DFT results

Crystal & Method & Shortest nearest-neighbor distance across the interface [Å] & Interfacial dipole energy [eV] \\
\hline
Ta$_{2}$AlC(0001)/Ge(111) interface & r2SCAN+rVV10 & 2.63 & 0.530 \\